Computed values

formula; symmetry; system; method; remark; result
tetragonal MgPd₁₄In; P4/mmm; neutral palladium vacancy defect (site 1 of 5), 32-site supercell, all Δμ = 0 relative to the elemental phases; GAM; doubtful: it includes the strain energy of another functional's geometry; formation energy 1.26 eV
(112̄0)-oriented rhombohedral Sr₂CuSi surface; R3m; 8.3 Å slab; r2SCAN+SOC; -; computed band gap 0.00 eV
(1 0 0)-oriented orthorhombic Co₃Si surface; Cmcm; 9.3 Å slab; DFT (r2SCAN); -; "density of states within about 0.2 eV of the Fermi level 0.769 states/eV per atom; spin polarisation near the Fermi level -41.04 %; largest spin moment on one atom 1.886 μB"
Cs3MgH5; I4/mcm; Bi substituting for Mg, 1 in 4; hybrid DFT (HSE06); -; "computed gap between filled and empty levels 1.437 eV; net spin moment of the cell 1 μB; largest spin moment on one atom 0.249 μB"
(1 0 1)-oriented tetragonal Sr₆Sb₃O₂ surface; I4/mmm; 9.7 Å slab; DFT (PBEsol); -; surface energy 0.56 J/m²
cubic MgIrCoAl; F4̄3m; -; DFT (r2SCAN); -; lattice constant a 5.945 Å
tetragonal ordered LaCd₀.₅Zn₀.₅AsO; P4̄m2; neutral arsenic-on-zinc antisite, supercell of 32 atoms; hybrid DFT (HSE06); -; "computed widest gap near the Fermi level 0.443 eV; net spin moment of the cell 1 μB; largest spin moment on one atom 0.317 μB"
rhombohedral Li₇TaO₆; R3; -; hybrid DFT (HSE06); -; "computed widest gap near the Fermi level 6.131 eV; computed gap between filled and empty levels 6.131 eV"